Computed values

A B atom (in BCl2; bonded to 2 Cl, and to N of the surface) of reacted BCl3 (split into BCl2 (on N and Si) and Cl (on Si)) on bare β-Si3N4(0001) (coverage 0.67 per nm²) was studied in r²SCAN on r²SCAN+rVV10 geometries (remark: the surface is metastable, as it has a lower form; other products may be lower; less sure, as electrons probably drifted into a level that the hole pulls down), where its q_Bader(B) with the core hole (hole charge included) equals 0.94 e and its adsorbate Bader electron gain in the core-hole state (overstates charge transfer) equals 0.94.
Within DFT-r2SCAN, C trapped at a vacancy of Ni in NiAl in Pm-3m (C next to 1 Ni and 4 Al) is found to have a minimum C-Ni distance of 1.95 Å, a minimum C-Al distance of 2.00 Å and a d(C–V_Ni) with the vacancy at the nearest ideal Ni site of 1.13 Å.